Computed values

GeS(100) [Pnma] covered by TaAs(001) [I41md] / r2SCAN+rVV10 / interface dipole: 0.40 eV